[r²SCAN+rVV10 with HSE06 band edges] AsGeSe in Pnna, #52, O in an interstitial position (Oᵢ), under the most favourable growth conditions for the dopant, Δμ_O = -2.69 eV relative to the elemental phase (remark: a lower state may be missing; the guest may have taken a host atom's site; not checked against measurements): formation energy with Fermi level at valence band top (charge +2) = 0.97 eV
[harmonic transition-state theory on RPBE//rev-vdW-DF2] the reaction AlHI2* → AlI2* + H* on Al-terminated D023-ZrAl3(110): log10 of the forward rate constant in s⁻¹ (200 °C) = 10.5, log10 of the forward rate constant in s⁻¹ (300 °C) = 11.1, log10 of the forward rate constant in s⁻¹ (400 °C) = 11.4, log10 of the backward rate constant in s⁻¹ (300 °C, per site at unit coverages) = 11.6, log10 of the reaction probability per collision from the gas (300 °C) = 0.0
[PBEsol ΔSCF on r²SCAN+rVV10 geometries] bare AlN(10-10), surface Al atom (bonded to 3 N, and to O of the adsorbate; level with the adsorbate-free surface's top heavy atom; Al-N 1.78 to 1.92 Å, Al-adsorbate O 1.82 Å) beside intact adsorbed W(CO)6, coverage 1.08 per nm² (remark: its lab check passed, but had no case like this; its calibration, in a metal, may not carry over; at best metastable, as a reacted form is lower; a bond of the surface opens): core-level Al 2p3/2 binding energy (from the vacuum level of the adsorbate-free surface, calibrated to one measured line) = 77.53 eV
[rev-vdW-DF2] C adatom on the Al-terminated NiAl(100) surface, 1.5 carbon atoms per square nanometre, energetically most favourable site: height of C above the clean surface's top atoms = 0.60 Å, distance from C to the nearest Al = 2.03 Å, distance from C to the nearest Ni = 2.21 Å, Bader charge of C = -2.58 e